First-principles data

[HSE06 ΔSCF on r2SCAN+rVV10 geometries] dehydrated amorphous SiO₂ with strained, exposed Si sites and 1.4 free OH/nm², O atom (bonded to C, and to Si of the surface) of intact adsorbed acetic acid, areal coverage of 0.69 per square nanometer (remark: its lab check passed, but had no case like this; one small patch, and a learned potential made the glass; the surface is metastable, as it has a lower form; at best metastable, as a reacted form is lower): core-level O 1s binding energy (from the vacuum level of the adsorbate-free surface, calibrated to one measured line) = 540.09 eV, core-level O 1s binding-energy shift (relative to the substrate's own line) = 1.93 eV
[HSE06 ΔSCF on r2SCAN+rVV10 geometries] bare monoclinic ZrO2(-111), O atom (bonded to C, and to Zr of the surface) of intact adsorbed acetic acid, coverage 0.75 per nm² (remark: its lab check passed, but had no case like this; at best metastable, as a reacted form is lower): core-level O 1s binding energy (from the vacuum level of the adsorbate-free surface, calibrated to one measured line) = 536.33 eV, core-level O 1s binding-energy shift (relative to the substrate's own line) = 1.15 eV
[r2SCAN ΔSCF on r2SCAN+rVV10 geometries] Ir(111)-(2×2) with 0.25 ML of O in fcc sites, O atom (in CO; bonded to C) of reacted CoCp(CO)2 (split into C6H5CoO (on Ir) and CO (on Ir)), areal coverage of 0.98 per square nanometer (remark: its lab check passed, but had no case like this; other products may be lower): core-level O 1s binding energy (from the Fermi level, calibrated to one measured line) = 532.27 eV
[PBEsol ΔSCF on r2SCAN+rVV10 geometries] clean (0001) face of Al₂O₃ in the alpha phase, surface O atom (bonded to 2 Al, and to Si of the adsorbate; 0.2 Å above the adsorbate-free surface's top heavy atom) beside reacted SiH3(NiPr2) (split into C6H16NSi (on Al and O) and H (on Al)), areal coverage of 0.73 per square nanometer (remark: its lab check passed, but had no case like this; other products may be lower): core-level O 1s binding energy (from the vacuum level of the adsorbate-free surface, calibrated to one measured line) = 537.31 eV, core-level O 1s binding-energy shift (relative to the substrate's own line) = 1.84 eV
[HSE06 ΔSCF on r2SCAN+rVV10 geometries] amorphous HfO2 with 6.7 OH per nm², surface O atom (bonded to 4 Hf; 3.2 Å below the surface's top heavy atom; one of 2 alike) (remark: its lab check passed, but had no case like this; one small patch, and a learned potential made the glass): core-level O 1s binding energy (from the vacuum level, calibrated to one measured line) = 534.43 eV, core-level O 1s binding-energy shift (relative to the substrate's own line) = 0.08 eV
[r2SCAN ΔSCF on r2SCAN+rVV10 geometries] Si(100)-(2×1) with one OH and one H coadsorbed on each dimer in a non-alternating arrangement along the row, surface O atom (bonded to Si; accepting an H bond from N, accepting an H bond from O; level with the adsorbate-free surface's top heavy atom) beside reacted Sn(NMe2)4 (split into C6H19N3Sn (with H from the slab, on Si) and C2H6N (on Si)), areal coverage of 0.85 per square nanometer (remark: its lab check passed, but had no case like this; other products may be lower): core-level O 1s binding energy (from the vacuum level of the adsorbate-free surface, calibrated to one measured line) = 533.57 eV
[r2SCAN ΔSCF on HSE06 geometries] a-HfO₂-coated a-SiO₂ (model structure 2), mean line of the regular O atoms inside the amorphous SiO2 in a stack (remark: one small model of the interface; includes this model's interface dipole): core-level O 1s binding energy (from the valence band maximum of amorphous HfO2, calibrated to one measured line) = 530.18 eV
[r2SCAN ΔSCF on r2SCAN+rVV10 geometries] Si0.5Ge0.5(100), with OH on each dimer's Si and H on its Ge, on alternate sides of the row, O atom (in C5H8O2; bonded to C, and to Si of the surface; accepting an H bond from O) of reacted acetylacetone (enol) (inserted into a surface Ge-Si bond), coverage 0.82 per nm² (remark: one random arrangement of the alloy; other products may be lower): core-level O 1s binding energy (from the vacuum level of the adsorbate-free surface, calibrated to one measured line) = 536.28 eV
[r2SCAN ΔSCF on r2SCAN+rVV10 geometries] clean a-InGaZnO₄ slab, O atom (bonded to H and C, and to Zn of the surface; donating an H bond to O) of intact adsorbed MeOH, areal coverage of 0.86 per square nanometer (remark: its lab check passed, but had no case like this; one small patch, and a learned potential made the glass): core-level O 1s binding energy (from the vacuum level of the adsorbate-free surface, calibrated to one measured line) = 539.08 eV, core-level O 1s binding-energy shift (relative to the substrate's own line) = 3.05 eV, initial-state part of the O 1s shift (relative to the substrate's own line) = 1.56 eV, final-state (screening) part of the O 1s shift (relative to the substrate's own line) = 1.49 eV
[PBEsol ΔSCF on r2SCAN+rVV10 geometries] uncovered (110) face of molybdenum, O atom (bonded to N, and to 2 Mo of the surface) of intact adsorbed NO, areal coverage of 0.89 per square nanometer: core-level O 1s binding energy (from the Fermi level, calibrated to one measured line) = 531.57 eV
[PBEsol ΔSCF on r2SCAN+rVV10 geometries] pristine CoSi₂(111) terminated by a complete Si–Co–Si triple layer, O atom (in C4CoO4; bonded to C; O-C 1.18 Å) of reacted Co2(CO)8 (split into 2 × C4CoO4 (on Co and Si)), areal coverage of 0.91 per square nanometer (remark: its lab check passed, but had no case like this; other products may be lower): core-level O 1s binding energy (from the Fermi level, calibrated to one measured line) = 531.15 eV
[HSE06 ΔSCF on r2SCAN+rVV10 geometries] bare wurtzite ZnO(10-10), surface O atom (bonded to 3 Zn, and to Mo of the adsorbate; 0.1 Å above the adsorbate-free surface's top heavy atom; O-Zn 2.08 to 2.12 Å, O-adsorbate Mo 1.96 Å) beside the adsorbed product of the step MoO2Cl2 → MoO2Cl* + Cl*, coverage 0.75 per nm² (remark: its lab check passed, but had no case like this; the product may have lower forms): core-level O 1s binding energy (from the vacuum level of the adsorbate-free surface, calibrated to one measured line) = 536.20 eV, core-level O 1s binding-energy shift (relative to the substrate's own line) = 0.83 eV